## wurtzite gallium mononitride (No. 186), phosphorus-arsenic pair (P_N–As_N), defect charge 0, C1 point symmetry
RPBE at r2SCAN's lattice results
interatomic distance d_P–Ga from the defect P, averaged over 4 adjacent Ga atoms: 2.198 Å